Relaxed structures from a DFT study of these cases:
- an O vacancy with 2 N in place of 2 O beside it near the interface of monoclinic HfO2(001) on amorphous SiO2
- an O vacancy near the interface of monoclinic HfO2(001) on amorphous SiO2

They can include metastable forms and reference structures, such as a clean host or a free molecule. Learned potentials proposed many of the starting structures, and made any amorphous part.

A periodic cell (Hf50N2O175Si39, charge -2), relaxed in r2SCAN:
266
Lattice="11.4649 0 0 0.1224 11.5557 0 0 0 26.6217" pbc="T T T"
O 10.492 1.838 0.104
O 0.517 4.092 0.059
O 2.87 8.649 0.094
O 7.927 8.832 0.114
O 3.453 11.333 0.087
O 1.149 6.747 0.184
O 6.177 4.184 0.313
O 2.78 2.313 0.503
O 9.629 5.319 0.512
O 0.58 9.33 0.503
O 7.448 0.249 0.638
Hf 5.671 11.412 0.732
O 5.434 7.035 0.779
Hf 3.526 6.793 0.999
Hf 9.991 9.027 0.989
Hf 0.78 2.247 1.23
Hf 7.775 4.496 1.272
Hf 9.122 0.793 1.418
Hf 4.749 3.203 1.402
Hf 0.14 5.602 1.595
Hf 2.414 10.109 1.566
Hf 6.822 7.984 1.704
O 1.208 0.331 1.77
O 8.317 2.687 1.806
O 3.634 4.9 1.756
O 5.877 9.735 1.906
O 10.633 7.367 1.993
O 5.487 1.451 2.361
O 10.14 10.696 2.392
O 0.929 3.786 2.542
O 7.757 6.173 2.478
O 3.307 8.373 2.579
O 10.818 1.76 2.718
O 8.622 8.677 2.728
O 6.309 4.021 2.84
O 1.715 6.292 2.794
O 3.886 10.979 2.768
O 3.562 2.86 3.232
O 10.347 5.137 3.226
O 8.162 0.57 3.303
O 1.26 9.749 3.265
O 5.899 7.586 3.516
Hf 0.22 0.02 3.658
Hf 7.165 2.308 3.723
Hf 2.641 4.631 3.717
Hf 9.513 6.99 3.736
Hf 4.854 9.365 3.78
Hf 3.997 1.064 4.055
Hf 8.674 10.305 4.125
Hf 10.877 3.363 4.166
Hf 6.343 5.694 4.214
Hf 1.797 7.952 4.164
O 1.962 0.772 4.412
O 8.869 3.08 4.484
O 4.348 5.387 4.49
O 6.668 10.032 4.468
O 11.252 7.585 4.552
O 5.894 1.321 5.043
O 10.565 10.565 5.037
O 1.336 3.651 5.091
O 8.255 5.942 5.125
O 3.683 8.26 5.184
O 11.162 1.478 5.272
O 6.625 3.787 5.416
O 2.098 6.102 5.405
O 8.973 8.399 5.375
O 4.399 10.744 5.362
O 3.625 2.065 5.902
O 1.393 9.013 5.917
O 10.521 4.373 5.961
O 8.293 11.265 5.951
O 5.994 6.588 6.078
Hf 1.606 1.734 6.286
Hf 6.301 10.952 6.343
Hf 8.499 4.062 6.385
Hf 3.961 6.363 6.414
Hf 10.869 8.656 6.368
Hf 9.926 0.438 6.718
Hf 5.345 2.734 6.762
Hf 0.794 5.091 6.803
Hf 7.748 7.356 6.836
Hf 3.141 9.662 6.802
O 8.915 2.211 7.068
O 6.736 9.111 7.115
O 2.221 11.481 7.097
O 4.419 4.533 7.165
O 11.352 6.891 7.196
O 10.931 10.313 7.633
O 6.235 1.037 7.671
O 1.697 3.361 7.696
O 0.096 1.33 7.795
O 8.612 5.652 7.774
O 4.071 7.943 7.799
O 2.493 5.924 8.038
O 9.396 8.235 8.037
O 4.827 10.503 7.968
O 7.043 3.623 8.057
O 2.058 9.273 8.51
O 8.921 0.122 8.566
O 4.277 2.395 8.564
O 11.204 4.769 8.578
O 6.721 7.031 8.727
Hf 7.948 1.869 8.945
Hf 1.068 11.107 8.912
Hf 3.369 4.214 8.997
Hf 5.739 8.81 9.003
Hf 10.267 6.554 9.084
Hf 0.199 2.894 9.294
Hf 4.723 0.571 9.365
Hf 7.16 5.202 9.513
Hf 2.538 7.564 9.492
Hf 9.496 9.881 9.491
O 9.661 2.603 9.701
O 7.457 9.593 9.725
O 2.77 0.038 9.805
O 5.134 4.84 9.91
O 0.595 7.078 9.895
O 0.524 1.09 10.229
O 11.412 9.926 10.155
O 6.636 0.828 10.26
O 2.092 3.175 10.303
O 8.984 5.507 10.422
O 4.491 7.733 10.459
O 2.878 5.598 10.641
O 5.188 10.213 10.568
O 7.409 3.29 10.673
O 9.723 7.951 10.701
O 4.334 1.545 11.136
O 11.332 3.907 11.173
O 2.206 8.874 11.151
O 9.101 10.936 11.275
Hf 2.181 1.258 11.394
O 6.711 6.077 11.547
Hf 9.376 3.516 11.618
Hf 7.152 10.482 11.632
Hf 4.725 5.872 11.678
Hf 0.135 8.304 11.683
Hf 6.164 2.183 11.845
Hf 1.577 4.594 12.049
Hf 3.93 9.432 11.959
Hf 8.456 6.994 12.325
O 7.548 8.722 12.321
O 1.47 6.852 12.54
O 5.007 3.795 12.568
O 3.138 11.226 12.662
N 0.699 0.554 12.76
O 2.534 2.862 12.826
O 10.835 9.582 12.845
O 7.178 0.667 12.934
N 9.481 1.97 12.896
Hf 10.369 11.528 12.89
O 9.219 4.875 13.116
O 10.467 6.943 13.086
O 4.016 7.703 13.06
O 5.552 10.418 13.117
O 3.283 5.396 13.3
Si 3.975 2.977 13.563
O 0.415 4.698 13.624
Si 2.687 6.88 13.598
O 4.722 1.488 13.725
Si 7.986 2.081 13.697
Si 1.834 11.224 13.697
Si 10.521 5.501 13.896
O 1.807 9.59 13.976
O 8.043 6.932 14.331
Si 5.282 11.509 14.283
O 10.175 11.179 14.866
O 3.784 3.479 15.05
O 2.164 7.339 15.078
O 1.882 0.317 15.201
O 4.208 10.692 15.202
O 6.226 0.256 15.446
O 8.049 1.996 15.375
Si 1.488 8.799 15.377
O 10.4 5.395 15.518
O 11.381 8.833 15.662
O 8.776 9.101 15.698
Si 8.11 7.624 15.757
Si 10.155 9.921 15.848
Si 2.984 11.018 16.182
Si 6.825 1.477 16.299
O 6.626 7.779 16.386
Si 4.43 3.582 16.503
O 5.787 2.709 16.588
O 2.263 9.61 16.568
O 4.632 5.163 16.768
Si 10.169 5.856 17.035
O 8.875 6.803 16.968
O 10.287 10.432 17.395
O 3.309 0.314 17.464
O 3.302 3.004 17.51
O 11.466 6.685 17.579
O 4.438 7.751 17.63
Si 5.966 8.332 17.729
O 7.151 0.832 17.761
O 6.218 9.92 17.804
Si 4.07 6.186 17.89
O 2.488 6.019 18.048
O 9.986 4.659 18.165
Si 2.959 1.655 18.305
O 1.394 1.606 18.671
Si 1.097 6.426 18.732
Si 6.973 11.068 18.669
Si 10.022 10.583 18.962
O 4.829 5.72 19.247
O 6.526 7.736 19.154
O 8.417 10.597 19.26
O 10.613 0.382 19.491
O 3.913 1.669 19.597
Si 10.652 4.392 19.64
O 1.322 7.743 19.624
O 0.573 5.23 19.69
Si 0.292 1.453 19.847
O 10.72 9.379 19.815
O 5.917 11.343 19.877
O 10.985 2.856 19.98
Si 6.025 6.471 20.021
O 7.271 5.485 20.272
O 1.764 10.169 20.428
Si 0.681 8.951 20.455
Si 4.769 0.779 20.628
O 9.703 4.883 20.861
O 1.111 1.025 21.207
O 5.757 1.761 21.436
O 3.627 0.021 21.535
Si 8.241 5.048 21.49
O 5.393 6.856 21.476
Si 2.144 11.269 21.571
O 5.145 4.226 21.979
O 0.494 8.522 22.017
O 7.672 3.627 22.091
Si 6.175 3.024 22.329
Si 4.986 5.733 22.569
O 8.239 6.228 22.628
O 1.682 10.625 23.009
O 3.508 5.872 23.143
Si 0.715 9.345 23.395
O 5.984 5.849 23.837
O 6.026 2.467 23.853
O 10.743 9.813 23.943
Si 7.376 6.629 23.963
O 10.118 0.702 24.329
O 7.088 8.187 24.251
O 11.219 2.989 24.421
O 1.711 4.651 24.377
O 8.255 10.422 24.508
O 3.524 1.444 24.588
Si 3.21 5.183 24.592
O 1.324 8.425 24.579
O 10.719 5.516 24.75
Si 9.786 10.77 24.809
Si 4.807 2.436 24.899
O 4.158 3.906 24.924
Si 0.323 4.36 25.074
Si 11.086 1.61 25.209
O 8.158 6.037 25.252
Si 7.251 9.421 25.316
O 1.125 1.065 25.651
O 3.434 6.218 25.749
O 5.923 10.207 25.739
Si 9.684 6.234 25.765
Si 2.756 1.101 25.981
O 10.13 7.746 25.988
Si 1.371 8.233 26.187
O 5.231 1.847 26.365
O 9.963 10.77 26.42

A periodic cell (Hf50N2O175Si39, charge +4, net moment 2 μB), relaxed in r2SCAN:
266
Lattice="11.4649 0 0 0.1224 11.5557 0 0 0 26.6217" pbc="T T T"
O 10.511 1.812 0.124
O 0.543 4.053 0.054
O 2.916 8.604 0.071
O 7.975 8.814 0.107
O 3.467 11.301 0.087
O 1.189 6.721 0.188
O 6.227 4.121 0.344
O 2.834 2.276 0.516
O 9.675 5.295 0.51
O 0.636 9.302 0.484
O 7.487 0.244 0.646
O 5.505 7.002 0.748
Hf 5.721 11.377 0.654
Hf 3.595 6.761 0.933
Hf 10.048 8.992 0.947
Hf 0.825 2.22 1.199
Hf 4.773 3.152 1.349
Hf 7.84 4.465 1.262
Hf 9.173 0.749 1.397
Hf 0.178 5.569 1.543
Hf 2.451 10.076 1.512
Hf 6.882 7.968 1.652
O 1.241 0.293 1.786
O 3.7 4.881 1.782
O 8.381 2.663 1.869
O 5.929 9.713 1.915
O 10.697 7.342 2.019
O 5.542 1.451 2.391
O 10.198 10.673 2.436
O 0.974 3.769 2.537
O 7.812 6.157 2.476
O 3.353 8.357 2.573
O 8.674 8.657 2.735
O 10.882 1.733 2.757
O 1.743 6.265 2.805
O 3.917 10.959 2.772
O 6.387 4.009 2.885
O 3.581 2.816 3.221
O 10.354 5.08 3.209
O 8.194 0.521 3.311
O 1.297 9.711 3.265
O 5.939 7.553 3.497
Hf 2.702 4.599 3.646
Hf 0.405 11.534 3.63
Hf 7.23 2.267 3.687
Hf 9.564 6.949 3.685
Hf 4.91 9.335 3.715
Hf 4.061 1.037 3.999
Hf 10.925 3.342 4.117
Hf 1.844 7.92 4.09
Hf 8.758 10.276 4.09
Hf 6.397 5.682 4.16
O 2.02 0.758 4.432
O 4.401 5.343 4.519
O 6.745 9.995 4.497
O 8.934 2.982 4.587
O 11.303 7.53 4.587
O 5.946 1.288 5.083
O 1.37 3.614 5.098
O 8.286 5.905 5.138
O 10.631 10.52 5.092
O 3.724 8.217 5.175
O 11.221 1.445 5.364
O 2.139 6.069 5.408
O 9.024 8.368 5.39
O 4.45 10.701 5.353
O 6.7 3.766 5.499
O 3.688 2.069 5.912
O 10.569 4.428 5.921
O 1.452 8.99 5.914
O 8.38 11.308 5.982
O 6.028 6.62 6.063
Hf 1.686 1.726 6.231
Hf 4.016 6.358 6.331
Hf 10.943 8.635 6.304
Hf 6.383 10.947 6.265
Hf 8.591 4.045 6.364
Hf 10.01 0.403 6.725
Hf 5.405 2.718 6.721
Hf 0.85 5.069 6.708
Hf 3.196 9.643 6.707
Hf 7.777 7.334 6.755
O 2.245 11.443 7.081
O 4.52 4.546 7.19
O 6.819 9.117 7.154
O 9.14 2.263 7.285
O 11.429 6.875 7.26
O 6.383 1.052 7.734
O 1.748 3.386 7.705
O 10.995 10.269 7.714
O 8.644 5.679 7.792
O 4.096 7.961 7.814
O 4.903 10.534 7.932
O 0.213 1.288 7.96
O 2.541 5.933 8.043
O 9.427 8.195 8.043
O 7.153 3.602 8.203
O 11.144 4.677 8.52
O 2.081 9.276 8.51
O 8.969 0.079 8.637
O 4.364 2.392 8.57
O 6.711 7.013 8.738
Hf 3.48 4.241 8.928
Hf 5.761 8.808 8.931
Hf 1.216 11.084 8.855
Hf 8.039 1.852 8.974
Hf 10.301 6.511 8.983
Hf 0.323 2.938 9.245
Hf 4.924 0.564 9.251
Hf 2.623 7.541 9.408
Hf 9.454 9.768 9.385
Hf 7.179 5.234 9.499
O 2.918 0.185 9.686
O 7.458 9.551 9.787
O 5.201 4.831 9.986
O 0.602 7.144 9.955
O 9.812 2.203 10.158
O 2.157 3.2 10.25
O 11.299 10.217 10.344
O 6.745 0.838 10.374
O 9.065 5.424 10.397
O 0.7 1.078 10.47
O 4.466 7.78 10.508
O 5.18 10.226 10.546
O 2.943 5.62 10.609
O 9.776 8.001 10.733
O 7.535 3.299 10.939
O 11.416 4.124 11.026
O 4.542 1.625 11.088
O 2.144 8.967 11.074
Hf 2.572 1.417 11.251
O 9.022 10.873 11.271
Hf 10.465 0.467 11.412
Hf 9.502 3.803 11.572
O 6.777 6.155 11.571
Hf 0.211 8.245 11.582
Hf 7.087 10.45 11.642
Hf 4.778 5.936 11.671
Hf 3.85 9.471 11.917
Hf 6.254 2.129 11.971
Hf 1.647 4.667 12.009
O 1.524 6.865 12.432
Hf 8.409 7.071 12.481
O 7.526 8.794 12.482
O 2.659 11.334 12.524
O 5.188 3.799 12.7
O 2.635 2.922 12.77
O 11.491 11.175 12.909
N 10.691 2.255 12.952
O 5.395 10.628 13.023
O 7.325 0.712 13.109
N 9.508 1.846 13.135
O 10.521 7.135 13.129
O 3.951 7.828 13.098
O 9.328 4.96 13.169
O 3.345 5.458 13.27
Si 4.023 3.079 13.636
O 0.475 4.832 13.566
Si 2.668 6.918 13.603
Si 1.443 11.003 13.584
O 4.742 1.552 13.687
O 1.601 9.376 13.767
Si 10.621 5.655 13.959
Si 4.983 0.011 14.324
Si 8.511 0.909 14.283
O 8.013 6.917 14.395
O 9.463 11.188 14.798
O 1.421 0.191 15.013
O 1.944 7.278 15.024
O 3.862 10.805 14.986
O 3.694 3.48 15.11
Si 1.256 8.742 15.293
O 11.141 9.049 15.395
O 6.034 0.225 15.503
O 7.974 1.81 15.51
O 10.502 5.549 15.542
O 8.583 9.047 15.838
Si 7.982 7.541 15.885
Si 9.867 9.981 15.878
Si 2.654 11.064 16.038
Si 6.656 1.421 16.436
O 6.484 7.672 16.426
O 2.053 9.599 16.408
O 5.726 2.732 16.55
Si 4.357 3.62 16.584
O 4.575 5.196 16.781
O 8.792 6.698 17.006
Si 10.176 5.886 17.106
O 3.035 0.424 17.208
O 10.209 10.589 17.318
O 3.262 3.029 17.592
O 11.4 6.818 17.634
O 4.315 7.772 17.655
Si 5.853 8.301 17.778
O 6.159 9.883 17.792
O 6.957 0.783 17.868
Si 3.979 6.199 17.929
O 2.395 6.01 17.985
O 10.051 4.63 18.135
Si 2.869 1.634 18.298
O 1.335 1.608 18.727
Si 1.069 6.475 18.765
Si 6.898 10.965 18.761
Si 10 10.617 18.951
O 6.446 7.716 19.171
O 8.397 10.539 19.214
O 4.734 5.727 19.273
O 3.942 1.403 19.443
O 10.553 0.412 19.501
O 1.381 7.786 19.626
Si 10.652 4.404 19.665
O 0.546 5.279 19.707
O 10.765 9.385 19.675
Si 0.241 1.466 19.919
O 10.965 2.879 20.031
O 5.9 11.159 20.012
Si 5.963 6.444 20.05
O 7.21 5.453 20.25
Si 0.689 8.986 20.433
O 1.75 10.219 20.435
Si 4.748 0.687 20.644
O 9.66 4.925 20.816
O 1.052 1.032 21.269
O 5.724 1.765 21.324
Si 8.2 5.019 21.459
O 5.372 6.838 21.509
O 3.584 0.061 21.602
Si 2.109 11.286 21.618
O 7.673 3.575 22.036
O 5.153 4.202 21.99
O 0.437 8.556 21.982
Si 6.177 2.978 22.271
Si 4.986 5.701 22.591
O 8.208 6.174 22.619
O 1.653 10.613 23.041
O 3.502 5.809 23.156
Si 0.704 9.315 23.388
O 6.033 2.372 23.784
O 5.968 5.825 23.876
Si 7.377 6.577 23.959
O 10.748 9.743 24.009
O 7.129 8.144 24.248
O 10.149 0.66 24.339
O 11.18 2.968 24.425
O 1.756 4.521 24.389
O 1.346 8.369 24.549
O 8.267 10.419 24.529
O 3.542 1.389 24.575
Si 3.24 5.086 24.581
O 10.78 5.511 24.747
Si 9.802 10.742 24.819
Si 4.844 2.364 24.852
O 4.216 3.839 24.962
Si 0.343 4.317 25.053
Si 11.091 1.592 25.208
O 8.184 6 25.255
Si 7.287 9.376 25.286
O 1.142 1.092 25.7
Si 9.713 6.196 25.739
O 5.951 10.144 25.744
O 3.451 6.121 25.752
Si 2.783 1.075 25.966
O 10.169 7.702 26.016
Si 1.413 8.194 26.147
O 5.271 1.781 26.34
O 9.982 10.756 26.451

A periodic cell (Hf50N2O175Si39, charge +3, net moment 1 μB), relaxed in r2SCAN:
266
Lattice="11.4649 0 0 0.1224 11.5557 0 0 0 26.6217" pbc="T T T"
O 10.517 1.818 0.128
O 0.541 4.063 0.068
O 2.922 8.617 0.089
O 7.976 8.814 0.094
O 3.475 11.311 0.092
O 1.201 6.728 0.21
O 6.229 4.132 0.313
O 2.838 2.289 0.52
O 9.679 5.313 0.504
O 0.641 9.314 0.505
O 7.498 0.248 0.639
Hf 5.731 11.387 0.647
O 5.5 7.007 0.769
Hf 3.589 6.769 0.961
Hf 10.047 9.01 0.955
Hf 0.828 2.235 1.211
Hf 7.833 4.487 1.243
Hf 9.174 0.771 1.404
Hf 4.785 3.172 1.351
Hf 2.462 10.093 1.53
Hf 0.181 5.582 1.562
Hf 6.881 7.988 1.655
O 1.249 0.312 1.789
O 8.378 2.685 1.844
O 3.697 4.885 1.779
O 5.924 9.733 1.907
O 10.696 7.357 2.011
O 5.548 1.466 2.383
O 10.202 10.696 2.432
O 0.984 3.783 2.547
O 7.816 6.177 2.462
O 3.361 8.376 2.584
O 8.675 8.684 2.726
O 10.889 1.756 2.764
O 6.376 4.036 2.844
O 1.757 6.285 2.808
O 3.92 10.979 2.784
O 3.604 2.844 3.237
O 10.38 5.114 3.229
O 8.202 0.557 3.309
O 1.308 9.738 3.275
O 5.956 7.589 3.502
Hf 0.294 0.005 3.643
Hf 7.227 2.305 3.677
Hf 2.708 4.62 3.665
Hf 9.572 6.982 3.688
Hf 4.918 9.364 3.731
Hf 4.066 1.059 4.013
Hf 10.946 3.364 4.137
Hf 6.399 5.705 4.146
Hf 1.854 7.944 4.107
Hf 8.76 10.308 4.091
O 2.027 0.788 4.435
O 8.941 3.035 4.543
O 4.402 5.399 4.498
O 6.747 10.035 4.49
O 11.308 7.576 4.575
O 5.959 1.321 5.079
O 1.389 3.647 5.108
O 8.293 5.941 5.113
O 10.638 10.555 5.084
O 3.735 8.255 5.18
O 11.236 1.48 5.372
O 6.687 3.796 5.42
O 2.144 6.1 5.413
O 9.032 8.406 5.376
O 4.461 10.736 5.361
O 3.698 2.076 5.928
O 1.463 9.012 5.923
O 10.587 4.435 5.953
O 8.388 11.332 5.97
O 6.043 6.641 6.053
Hf 1.7 1.741 6.261
Hf 8.581 4.091 6.324
Hf 4.024 6.403 6.337
Hf 10.95 8.68 6.307
Hf 6.387 10.991 6.274
Hf 10.011 0.441 6.728
Hf 5.42 2.763 6.713
Hf 0.866 5.096 6.735
Hf 7.785 7.381 6.747
Hf 3.201 9.687 6.731
O 6.835 9.168 7.143
O 2.238 11.463 7.085
O 9.117 2.29 7.204
O 4.506 4.572 7.155
O 11.434 6.907 7.235
O 6.388 1.09 7.735
O 1.767 3.408 7.707
O 8.669 5.721 7.747
O 11.009 10.32 7.699
O 4.117 7.998 7.815
O 4.922 10.582 7.949
O 0.234 1.31 7.986
O 7.138 3.67 8.041
O 2.554 5.973 8.031
O 9.449 8.261 8.033
O 2.105 9.317 8.519
O 8.97 0.132 8.615
O 4.413 2.449 8.592
O 11.217 4.745 8.617
O 6.728 7.075 8.69
Hf 8.036 1.927 8.912
Hf 3.482 4.277 8.924
Hf 5.796 8.867 8.935
Hf 1.197 11.104 8.916
Hf 10.329 6.596 8.978
Hf 4.957 0.621 9.295
Hf 0.348 2.939 9.275
Hf 7.172 5.266 9.399
Hf 2.644 7.576 9.417
Hf 9.509 9.844 9.4
O 2.922 0.255 9.664
O 7.5 9.568 9.811
O 9.84 2.357 9.945
O 5.204 4.937 9.915
O 0.626 7.179 9.949
O 2.204 3.223 10.263
O 9.023 5.581 10.32
O 11.371 10.124 10.284
O 6.836 0.868 10.403
O 4.511 7.814 10.498
O 0.66 1.141 10.589
O 7.472 3.405 10.642
O 2.953 5.644 10.597
O 5.219 10.269 10.552
O 9.803 8.037 10.748
O 4.625 1.597 11.145
O 2.192 8.969 11.065
O 11.435 3.931 11.191
Hf 2.636 1.433 11.266
O 9.084 10.95 11.257
Hf 9.444 3.927 11.4
Hf 10.311 0.746 11.556
Hf 4.825 5.977 11.642
O 6.806 6.202 11.565
Hf 0.239 8.314 11.579
Hf 7.123 10.464 11.675
Hf 3.893 9.488 11.912
Hf 6.516 2.154 12.006
Hf 1.712 4.661 12.026
O 1.56 6.867 12.414
N 8.802 2.239 12.487
Hf 8.458 7.096 12.469
O 7.625 8.839 12.528
O 2.668 11.319 12.499
O 5.317 3.788 12.679
O 2.736 2.932 12.78
O 11.492 11.157 12.785
O 5.392 10.546 13.047
O 9.413 5.011 13.07
O 10.57 7.176 13.149
O 3.993 7.832 13.079
O 3.407 5.46 13.242
O 7.272 0.456 13.277
N 9.542 1.544 13.361
Si 1.406 10.985 13.512
Si 4.158 3.057 13.607
O 0.544 4.844 13.588
Si 2.713 6.916 13.569
O 4.874 1.544 13.693
O 1.541 9.351 13.724
Si 10.676 5.67 13.928
Si 5.157 11.549 14.316
Si 8.485 0.667 14.441
O 8.013 6.887 14.383
O 3.83 10.86 14.916
O 9.428 10.936 14.932
O 1.362 0.164 14.952
O 2.019 7.266 15.004
O 3.814 3.471 15.082
Si 1.29 8.706 15.262
O 10.514 5.527 15.512
O 11.178 8.904 15.472
O 5.944 0.158 15.623
O 7.973 1.621 15.642
Si 7.949 7.371 15.92
Si 9.903 9.787 16.009
Si 2.624 11.075 15.964
O 8.663 8.809 16.1
O 6.442 7.599 16.417
O 2.086 9.592 16.351
Si 6.618 1.34 16.529
O 5.748 2.697 16.633
Si 4.38 3.585 16.594
O 4.56 5.162 16.828
O 8.647 6.367 16.99
Si 10.126 5.737 17.084
O 2.957 0.418 17.167
O 10.274 10.459 17.415
O 3.25 2.993 17.572
O 11.266 6.739 17.685
O 4.277 7.739 17.66
Si 5.826 8.239 17.769
O 6.153 9.816 17.83
O 2.32 6.001 17.943
Si 3.912 6.172 17.937
O 6.899 0.727 17.976
O 10.094 4.455 18.093
Si 2.846 1.6 18.28
O 1.326 1.605 18.763
Si 0.994 6.421 18.758
Si 6.879 10.886 18.821
Si 9.995 10.547 19.025
O 6.417 7.636 19.157
O 4.621 5.717 19.317
O 8.388 10.478 19.261
O 3.937 1.306 19.399
O 10.55 0.359 19.537
O 1.32 7.725 19.627
Si 10.638 4.319 19.651
O 0.529 5.202 19.706
O 10.726 9.335 19.808
Si 0.233 1.416 19.95
Si 5.9 6.393 20.05
O 10.943 2.817 20.107
O 5.887 11.074 20.081
O 7.13 5.377 20.235
Si 0.681 8.92 20.483
O 1.749 10.149 20.465
Si 4.733 0.64 20.637
O 9.605 4.894 20.741
O 1.047 0.973 21.292
O 5.686 1.759 21.291
Si 8.161 4.981 21.422
O 5.361 6.82 21.52
O 3.575 0.033 21.611
Si 2.109 11.233 21.634
O 7.653 3.539 22.022
O 5.134 4.189 22.012
O 0.476 8.478 22.033
Si 6.152 2.953 22.257
Si 4.982 5.691 22.612
O 8.188 6.149 22.573
O 1.668 10.572 23.063
O 3.502 5.816 23.181
Si 0.715 9.282 23.416
O 6.019 2.336 23.765
O 5.979 5.824 23.883
Si 7.391 6.575 23.933
O 10.754 9.737 24.003
O 7.148 8.146 24.224
O 10.166 0.66 24.336
O 11.176 2.978 24.438
O 1.77 4.501 24.41
O 8.279 10.421 24.518
O 3.535 1.396 24.581
Si 3.247 5.087 24.605
O 1.349 8.352 24.583
O 10.81 5.53 24.752
Si 9.813 10.742 24.816
Si 4.844 2.36 24.851
O 4.236 3.843 24.957
Si 0.351 4.322 25.067
Si 11.097 1.596 25.215
O 8.215 6.006 25.218
Si 7.295 9.376 25.273
O 1.146 1.098 25.703
Si 9.732 6.215 25.736
O 5.962 10.15 25.73
O 3.456 6.119 25.776
Si 2.785 1.084 25.977
O 10.181 7.722 26.013
Si 1.417 8.202 26.18
O 5.278 1.786 26.335
O 9.99 10.761 26.444
